First-principles data

Within r²SCAN+rVV10, the (11-20) surface of BaNi2Si [P63/mmc] (10.0 Å film) is found to have a WF of 2.82 eV.